Simulation summary

When Ge on the S site (GeS) in B3 beryllium sulfide (substituted fraction x = 1/27) is calculated with DFT-HSE06, the theoretical width of the largest electronic gap close to EF is 1.311 eV, the theoretical energy separation between the highest filled and lowest empty states is 0.000 eV, the M_tot per cell is 2 μB and the highest spin magnetic moment among all atomic sites is 0.477 μB. Experiment gives undoped BeS (F-43m) a band gap of 5.5 eV. We ran MS0 on a neutral missing Zr atom (VZr) (site 3 of 4) in ScZr9In2 (#123) (supercell of 24 atoms) and found that its mean density of states in a window of roughly ±0.4 eV centred on EF is 1.068 states/eV per atom. We ran DFT-PBEsol on the (10-10) surface of Au3Cu3Ga (P63/m) (12.5 Å film) and found that its workfunction is 4.9 eV. We ran r2SCAN+rVV10 on the (100) surface of CaNi2O5 (Pmmn) (8.9 Å film) and found that its E_vac − E_CBM is 4.3 eV. When a (001) film of TaRh2 (about 12 Å thick) is calculated with DFT-r2SCAN, the mean density of states in a window of roughly ±0.2 eV centred on EF is 0.516 states/eV per atom. When Ir3Rh3Pt (R-3) is calculated with MACE-MPA-0 (machine-learned potential), the elastic tensor component C44 is 152.9 GPa, the ν_VRH is 0.287, the speed of sound (longitudinal, polycrystalline) is 5.607 km s⁻¹, the polycrystalline transverse sound velocity is 3.065 km s⁻¹ and the Debye characteristic temperature from elastic data is 418.4 K. When CaMgGa2Al (#119) is calculated with DFT-HSE06, the mean density of states in a window of roughly ±0.2 eV centred on EF is 0.195 states/eV per atom. When Fe9Al15O32 (C2/m) is calculated with HSE12 (remark: not the ground state), the highest spin magnetic moment among all atomic sites is 4.184 μB. When a neutral missing Cl atom (VCl) in TlCdCrCl6 (#149) (27-atom supercell, elemental reference states) is calculated with MACE-MPA-0 (machine-learned potential), the E_f is 2.1 eV. When Cs2IrCl4I2 (#139) is calculated with DFT-r2SCAN, the total magnetic moment per atom is 0.1 μ_B/atom. We ran rev-vdW-DF2 on ScRh4 (110) (#87) (4.3 Å thick layer) and found that its workfunction is 4.8 eV. When dichromium carbide (#166) is calculated with DFT-HSE06, the theoretical band gap is 0.0 eV. We ran r2SCAN+SOC on a neutral missing Pt atom (VPt) (site 1 of 4) in Hf2Pt9Bi (#123) (24-atom supercell, elemental reference states) (remark: doubtful: it includes the strain energy of another functional's geometry) and found that its E_f is 0.2 eV. We ran DFT-PBEsol on IrPt2B2 (#12) and found that its E_form is -0.2 eV/atom. When Ni2AuZn (#59) is calculated with DFT-PBEsol, the theoretical band gap is 0.0 eV. We ran rVV10 on Sn2Se3Te (Pmn21) (remark: doubtful: it relaxed to a cell whose proportions differ from the given one's by over 8%) and found that its arithmetic mean of the Voigt and Reuss shear moduli is 14.27 GPa, its Hill-averaged Young's modulus is 37.96 GPa and its ν_VRH is 0.330.